Ga₃AlMg₂O₈ [R3̄m] by PBEsol -> bulk modulus 180 GPa
La3PS2 [C2/m] by PET-MAD-S 1.6 (machine-learned potential) -> bulk modulus 80 GPa
Sn₅In₃Pt₄Rh₂ [Pm] by PET-OMat-S (machine-learned potential) -> bulk modulus 103 GPa
Al₈Pt₄WRu [C2/m] by PET-OMat-S (machine-learned potential) -> bulk modulus 157 GPa
RhRu₃La₂Si₂P₂ [C2] by MACE-MPA-0 (machine-learned potential) -> bulk modulus 130 GPa
GaCd₂AgTe₄ [Pm] by PBEsol -> bulk modulus 43 GPa
Ru3CuAl6 [Amm2] by PBEsol -> bulk modulus 172 GPa
Hf4Bi7Sb [I-42m] by PET-MAD-S 1.6 (machine-learned potential) -> bulk modulus 83 GPa
AlPdMg₂ [P6₃/mmc] by EAM (force field) -> bulk modulus 61 GPa
CaIrFeGe2 [I-4m2] by PET-OMat-S (machine-learned potential) -> bulk modulus 105 GPa
Rh₂Fe₂SrBaP₄ [C222] by MACE-MPA-0 (machine-learned potential) -> bulk modulus 83 GPa
Cu₃KRb₂As₂ [R3̄m] by HSE06 -> bulk modulus 24 GPa
Cr3Ni12Zn [P4/mmm] by PBEsol -> bulk modulus 223 GPa
Al₈Ti [I4/mmm] by SevenNet-l3i5 (machine-learned potential) -> bulk modulus 93 GPa
GaAl₃P₃Bi [R3m] by vdW-DF2 -> bulk modulus 56 GPa
AgZr₅ [P4/mmm] by PET-OMat-S (machine-learned potential) -> bulk modulus 90 GPa
Pd3As2 [Ibam] by PET-MAD-S 1.6 (machine-learned potential) -> bulk modulus 136 GPa
Sc₃PTe [P2₁/m] by PBEsol -> bulk modulus 83 GPa
Zn₂NiCuSi [P2/m] by MACE-MPA-0 (machine-learned potential) -> bulk modulus 120 GPa
Bi₃PS₃ [P2₁/m] by PBEsol -> bulk modulus 45 GPa
PtNi4Cu4 [I4/mmm] by PBEsol -> bulk modulus 209 GPa
Ag₅CuSn₆ [R3̄] by PET-MAD-S 1.6 (machine-learned potential) -> bulk modulus 64 GPa
Pb₄Cs₄I₉Br₃ [Pm] by PET-MAD-S 1.6 (machine-learned potential) -> bulk modulus 13 GPa
AlCu₂Ni [P4/mmm] by HSE03 -> bulk modulus 148 GPa
Ga₂In₃As₂Sb₃ [R3m] by PET-OMat-S (machine-learned potential) -> bulk modulus 43 GPa
Pt₂IrRh [F222] by MACE-MPA-0 (machine-learned potential) -> bulk modulus 291 GPa
RuTa₂ZrBa₄O₁₂ [R3̄m] by MACE-MPA-0 (machine-learned potential) -> bulk modulus 119 GPa
ordered Zr₀.₇₅Ti₀.₂₅Se₂ [R3̄m] by rev-vdW-DF2 -> bulk modulus 32 GPa
MnV4PtC2 [Immm] by MACE-MPA-0 (machine-learned potential) -> bulk modulus 249 GPa
Al₄CuAg [P3m1] by EAM (force field) -> bulk modulus 95 GPa
AuNi₄ [C2/m] by PBEsol (remark: doubtful: it relaxed to a cell whose proportions differ from the given one's by over 8%) -> bulk modulus 210 GPa
ZrRb₂Cl₄Br₂ [I4/m] by PBEsol -> bulk modulus 10 GPa